At the rev-vdW-DF2 level, the reaction 3 WOF4(g) + 3/2 CH3CH(CH3)OH(g) → W(s) + 2 WF6(g) + 9/2 CO(g) + 6 H2(g) (remark: this method missed its lab check, putting depositions too far uphill) shows an electronic reaction energy of 9.90 eV, a reaction free energy with each gas at 1 bar (200 °C) of 3.56 eV, a reaction free energy with each gas at 1 bar (300 °C) of 2.53 eV and a reaction free energy with each gas at 1 bar (400 °C) of 1.49 eV. At the rev-vdW-DF2//r²SCAN+rVV10 level, the etch step (*Si)2SiCl2 → the surface without it + SiCl2(g) (SiCl2 leaving; once the site has reacted with 1 HCl) on Si0.5Ge0.5(100)-(2×1):Cl (one Cl per dimer atom) (at the Si that starts bonded to Cl at 2.06, Cl at 2.07, Si at 2.36 and Si at 2.38 Å, whose 2.36 Å bond breaks, whose 2.38 Å bond breaks, 1.22 nm² cell) (remark: r2SCAN+rVV10 missed its lab check on barriers; a lower path may exist; includes the strain of a crowded layer; one random arrangement of the alloy; other bonds change too) shows an activation barrier of 1.87 eV, a reverse barrier (from the adsorbed products) of 0.18 eV and an overall barrier (largest rise from any state to a later one, desorption included) of 2.44 eV. At the TASK level, oxygen-vacancy–hydrogen complex near the interface of an amorphous HfO2 film on amorphous Al2O3 (z = 1.9 Å into amorphous Al2O3, with z = 0 at interface 1) (remark: one site in one model; shallow levels aren't counted; the passivant doesn't stay bonded at the defect) shows a stable charge with the Fermi level at the VBM of amorphous HfO2 of 3 e and a stable charge with the Fermi level at the CBM of amorphous HfO2 of 1 e. At the DFT (r2SCAN) level, one H atom captured in an O vacancy in a-InGaSnO_x (In:Ga:Sn = 1:1:1) (averaged over sites, EF = CBM, ½O2 and ½H2 references) (remark: a learned potential made the glass; not checked against measurements) shows a formation energy (charge +1) of 3.26 eV. According to B3LYP-D4/C-PCM with no outer waters, aqueous [Hf(C2H2O3)(H2O)6]²⁺ (dodecahedral, singlet, ligand bound by 1 alcohol O and 1 carboxyl O; ligand, in any protonation state: glycolate) has a bond length from Hf to the ligand's alcohol O of 1.999 Å, a bond length from Hf to the ligand's carboxyl O of 2.150 Å, a shortest bond length from Hf to water of 2.239 Å and a longest bond length from Hf to water of 2.327 Å. At the HSE06 on r²SCAN+rVV10 geometries level, a CuInP2S6-type monolayer of CuGaP2Se6 in its polar form (dipole aligned upward, vertical external field D/ε0, field positive when up, atoms frozen) (remark: not checked against measurements) shows an out-of-plane electronic polarizability per area over ε0 (slope of the potential step against the field) of 5.40 Å. According to BEEF-vdW on rev-vdW-DF2 geometries, an ordered monolayer of the thiol C12H23F3S (R-SH → RS* + H*, R = 12,12,12-trifluorododecyl, H* on a surface anion) on bare TiO2(110) in the rutile structure (areal density 3.49 nm⁻², 2-molecule supercell) (remark: this kind of calculation missed its lab check; sensitive to the slab's thickness; such changes were mostly too negative) has a change in work function on coating (the step in the vacuum level, with no band bending) of 0.59 eV. According to r²SCAN+rVV10, a free-standing (100) film of 6 cation layers cut from antipolar orthorhombic (Pbca) ZrO2 (indexed on a 10.1 × 5.3 × 5.1 Å cell, with 1 HF taken up on each face per 27 Å² cell) (remark: not checked against measurements; the bare film is only metastable; sensitive to the arrangement of H) has a change in ionisation energy from the bare film (from the bulk band edge, mean of both faces) of 0.55 eV. At the RPBE//rev-vdW-DF2 level, the reaction Ru(tmm)(CO)3* → Ru(CO)3* + tmm* on Ru(10-15) precovered with 8.9 NH per nm² (1.69 nm² cell, tmm: trimethylenemethane) (remark: no saddle, as the path falls straight to the products; the reactant is unbound in this method, so this means little) shows an energy of the proposed path's top above the adsorbed reactant of 0.10 eV. According to DFT (r2SCAN), an O atom (bonded to 2 Ga and 2 Zn; 2.91 Å from the defect) (the lower in shift of 2 such) at an O vacancy holding one H (charge +1; as H on metal; the missing O was bonded to 3 Ga; nearest metals Ga at 1.6 Å, Ga at 2.7 Å, Ga at 3.2 Å, Ga at 3.4 Å and Zn at 3.4 Å) in amorphous Ga-Zn oxide (Ga:Zn = 2:1) (remark: not checked against measurements; a learned potential made the glass; without the cell's charged background, about 0.2 eV higher per unit of positive charge; with the core hole its sign may differ) has an initial-state O 1s binding-energy shift (relative to its element's mean in the defect-free film) of -0.06 eV and an initial-state O 1s binding-energy shift (relative to the same atom without the defect) of 0.09 eV. According to ωB97M-V//ωB97X-D3(BJ), the gas-phase dissociation GeCl3(hfac)⁻ → GeCl2(hfac) + Cl⁻ (hfac: hexafluoroacetylacetonato) (remark: not checked against measurements) has a dissociation energy at 0 K of 2.19 eV. At the PBEsol at r²SCAN's lattice level, P on Si's site next to Si on Hf's site in HfSiO4 [I41/amd] (charge +1, Cs symmetry, local vibrational mode: the highest of 2) (remark: its lab check passed, but had no case like this; the structure may be metastable in r2SCAN; may lie within the host's longitudinal optical band) shows a harmonic wavenumber of 1144 cm-1.